r2SCAN+rVV10 predicts that the etch step (*Si)2(*SiH)Si(OH) + HF(g) → (*Si)(*SiH)SiF(OH) + *SiH (HF breaking the Si-Si back bond) on Si(100)-2×1 with the dangling bond of every dimer atom saturated by one H (1.18 nm² cell) (remark: its k-points omit Γ, so the gap may be too wide) has a highest occupied level of the slab (before the step, relative to vacuum) of -5.13 eV and a lowest unoccupied level of the slab (before the step, relative to vacuum) of -3.48 eV.
r²SCAN gives the Mg-Si pair (Mg_{Si}–Si_{C}) in 4H-SiC (4H polytype, charge 0, C3v symmetry, local vibrational mode: the 2nd highest of 2, mostly of atoms other than the defect's Mg, 2-fold degenerate, in a phonon gap) a share of the mode's kinetic energy (on the defect's Mg) of 0.04, a share of the mode's kinetic energy (on a C 2.02 Å from the defect's Mg, the 3rd highest in share of 3 such) of 0.03, a share of the mode's kinetic energy (on a Si 2.53 Å from the defect's Mg, the lower in share of 2 such) of 0.03 and a share of the mode's kinetic energy (on a C 2.24 Å from the defect's Mg) of 0.03.
PBEsol (partly with r2SCAN force constants) + T-matrix and Boltzmann transport predicts that W at the Ga position (W_{Ga}) in ZnInGaO4 (R3m) (ordered model, charge +3, no free-carrier scattering, 1e20 defects/cm³, averaged over directions) (remark: the same calculation in r2SCAN missed its lab check on dopants that give free carriers; the defect's scattering is probably a little low; the real, disordered material conducts heat much less well) has a lattice thermal conductivity at 300 K (free paths limited by boundaries to 20 nm) of 4.22 W/(m K), a lattice thermal conductivity at 300 K (free paths limited by boundaries to 100 nm) of 6.78 W/(m K) and a lattice thermal conductivity at 300 K (free paths limited by boundaries to 1000 nm) of 11.2 W/(m K).
PBEsol on r2SCAN geometries predicts that an excess Zn atom in non-crystalline CaMgSi2O6 (charge 0, mean over cells' lowest sites) (remark: not checked against measurements; a learned potential made the glass) has a solution energy (against bulk Zn) of 1.77 eV and a solution energy (against a free Zn atom) of 0.19 eV.
GGA-PBEsol predicts that polar orthorhombic (Pca21) Hf0.5Zr0.5O2 with Er on 6.25% of the cation sites and compensating vacancies on 1.56% of the O sites (stress-free, one quasi-random Hf15Zr15Er2O63 cell, uniform polarization reversal through the tetragonal structure) (remark: the same calculation in r2SCAN+rVV10 missed its lab check; real films switch at far lower fields) has an intrinsic coercive field from the path's steepest slope (forward) of 10.3 MV/cm and an intrinsic coercive field from the path's steepest slope (backward) of 8.6 MV/cm.
r2SCAN+rVV10//rev-vdW-DF2 predicts that the reaction cyclo[CH(CH2CH3)CH2CH2CH2CH2]* → cyclo[C(CH2CH3)CH2CH2CH2CH2]* + H* on Rh(111) (remark: the same calculation in rev-vdW-DF2 missed its lab check; the slab's lower magnetic state isn't used) has an activation barrier from the adsorbed reactant of 0.81 eV and an energy of the transition state relative to the gas-phase reactant of -0.31 eV.
HSE06 on r2SCAN+rVV10 geometries gives Nd-doped rutile TiO2 with 2 Nd replacing Ti and 1 O vacancy per 12 formula units (lowest arrangement found, stress-free, space group P1) (remark: not checked against measurements; the rutile cell is partly reconstructed; the rutile cell can't hold a distortion that may lower it; 4f levels left out) a calculated band gap of 3.93 eV.
detailed balance with unit sticking on r2SCAN+rVV10//rev-vdW-DF2 gives W(CH3)6 adsorbed on Si-terminated t-WSi2(112) (remark: the same calculation in rev-vdW-DF2 missed its lab check on binding energies) a log10 of the desorption rate constant in s⁻¹ (200 °C) of 10.7, a log10 of the desorption rate constant in s⁻¹ (300 °C) of 11.6 and a log10 of the desorption rate constant in s⁻¹ (400 °C) of 12.3.